interstitial O at the asymmetric 35.4° grain boundary (1 -4 1)/(-11 -4 5) (Σ27) in fcc Cu (site ranked 30 of 91 from the most stable by a learned potential, 1.23 solute atoms per nm²) was studied in r2SCAN meta-GGA, where its minimum O-Cu distance equals 1.93 Å, its Bader-analysis charge state of the oxygen solute (negative = electrons gained) equals -1.10 e and its volume of the O solute's Voronoi cell equals 9.8 Å³.
Within RPBE ΔSCF on r2SCAN+rVV10 geometries, a Cl atom (in BCl2; bonded to B, and to Ru of the surface) of reacted BCl3 (split into BCl2 (on O and Ru) and Cl (on Ru)) on Ru(0001)-p(2×2)-O (θ = 1/4, hcp sites) (adsorbate coverage of 0.99 per nm²) (remark: not checked against measurements; other products may be lower) is found to have a Cl 2p3/2 core-electron binding energy shift (ΔCEBE) relative to Cl bound to B in an isolated BCl₃ molecule once the adsorbate-free substrate's work function is added of -2.23 eV.